First-principles data

At the CHGNet 0.3.0+D3(BJ) (machine-learned potential) level, Cs2SeI4 (space group I4/mmm, No. 139) (+2.4% biaxial strain in (001), no Poisson relaxation) shows an E_strain of 2.781 meV/atom and a mean biaxial stress (tension positive) of 0.371 GPa.
At the PET-OMAD-S (machine-learned potential) level, Ni2YSi2 (space group I4/mmm, No. 139) (+2% biaxial strain in (110), no Poisson relaxation) shows an E_strain of 10.70 meV/atom and a mean biaxial stress (tension positive) of 5.640 GPa.
At the PBEsol level, Al2BiLaO6 (space group Imm2, No. 44) (uniaxially strained by -1.5% along [100]) shows an E_strain of 2.442 meV/atom and a σ (uniaxial, tension positive) of -4.885 GPa.
According to PET-OMAD-S+D3(BJ) (machine-learned potential), AlBAs2 (space group P-4m2, No. 115) (biaxially strained by -1% in the (001) plane) has an E_strain of 1.653 meV/atom and a mean biaxial stress (tension positive) of -1.518 GPa.
At the vdW-DF3-opt2 level, PNO (space group Cc) (+3% biaxial strain in the (001) plane, other dimensions held) shows an E_strain of 6.625 meV/atom and a mean biaxial stress (tension positive) of 2.900 GPa.
According to PBEsol, GaAl3P3Sb (space group Cm) (-3% uniaxial strain along [010]) has an E_strain of 7.350 meV/atom and a σ (uniaxial, tension positive) of -3.537 GPa.
At the MACE-MPA-0 (machine-learned potential) level, Si3GeSn2 (space group P3m1, No. 156) (biaxially strained by -0.75% in the (0001) plane) shows an E_strain of 1.062 meV/atom and a mean biaxial stress (tension positive) of -0.892 GPa.
At the PET-OMAD-S (machine-learned potential) level, Si3CSn2 (space group Imm2) (-1.5% biaxial strain in the (100) plane) shows an E_strain of 4.352 meV/atom and a mean biaxial stress (tension positive) of -2.291 GPa.
At the PET-OMat-S (machine-learned potential) level, ordered ZnS0.6Te0.4 (space group C2, No. 5) (uniaxially strained by +3% along [010]) shows an E_strain of 3.266 meV/atom and a σ (uniaxial, tension positive) of 1.513 GPa.
According to r2SCAN+D3(BJ), Ca4Sr2TeSe5 (space group C2, No. 5) (+3.38% shear, axes [100] and [010]) has an E_strain of 3.256 meV/atom and a tangential stress of 1.094 GPa.
According to optPBE-vdW, BiAg2AsO6 (space group C2, No. 5) (uniaxially strained by +2.4% along [100]) has an E_strain of 2.926 meV/atom and a σ (uniaxial, tension positive) of 2.833 GPa.
According to GFN1-xTB (tight binding), hcp Ag (space group P63/mmc) (+2% biaxial strain in the (11-20) plane, other dimensions held) has an E_strain of 10.92 meV/atom and a mean biaxial stress (tension positive) of 4.311 GPa.
According to r2SCAN, 4H-ZnS (space group P63mc) (+2% uniaxial strain along [11-20], other dimensions held) has an E_strain of 3.074 meV/atom and a σ (uniaxial, tension positive) of 2.474 GPa.
At the rigid-ion Morse (force field) level, BaTiO3 (space group Amm2) (+0.75% shear strain between [001] and [010]) (remark: doubtful) shows an E_strain of 0.108 meV/atom and a tangential stress of 0.363 GPa.
According to optB88-vdW, ordered MgSe0.4Te0.6 (space group I-4m2, No. 119) (uniaxially strained by -0.8% along [001]) has an E_strain of 0.127 meV/atom and a σ (uniaxial, tension positive) of -0.154 GPa.
According to PET-MAD-S 1.6 (machine-learned potential), TaLuO4 (space group P2/c, No. 13) (uniaxially strained by +1.6% along [010]) has an E_strain of 1.087 meV/atom and a σ (uniaxial, tension positive) of 1.685 GPa.
At the r2SCAN level, ZnAlPS (space group R3m) (+2% biaxial strain in the (10-10) plane) shows an E_strain of 7.759 meV/atom and a mean biaxial stress (tension positive) of 3.124 GPa.
According to SCAN, BaCa2P2 (space group P-3m1) (+1.5% uniaxial strain along [11-20]) has an E_strain of 1.404 meV/atom and a σ (uniaxial, tension positive) of 0.908 GPa.
According to SCC-DFTB (tight binding), 2H-Si (biaxially strained by -0.75% in the (0001) plane) has an E_strain of 1.626 meV/atom and a mean biaxial stress (tension positive) of -1.724 GPa.
According to CHGNet 0.3.0 (machine-learned potential), AlCoMn2 (space group F-43m, No. 216) (+4.5% shear, axes [110] and [001]) has an E_strain of 4.512 meV/atom and a tangential stress of 2.280 GPa.
According to SevenNet-l3i5 (machine-learned potential), A15 IrTi3 (biaxially strained by +3.6% in the (001) plane) has an E_strain of 19.34 meV/atom and a mean biaxial stress (tension positive) of 5.586 GPa.
According to r2SCAN, CsSrCO3F (space group P-6m2) (+0.75% biaxial strain in the (11-20) plane) has an E_strain of 0.551 meV/atom and a mean biaxial stress (tension positive) of 0.659 GPa.
At the rVV10 level, SnPt2S4Se2 (space group P3m1) (+3% uniaxial strain along [1-100]) shows an E_strain of 7.143 meV/atom and a σ (uniaxial, tension positive) of 3.604 GPa.
According to CHGNet 0.3.0 (machine-learned potential), SnPbSSe (space group R3m, No. 160) (uniaxially strained by +0.8% along [1-100]) has an E_strain of 0.056 meV/atom and a σ (uniaxial, tension positive) of 0.080 GPa.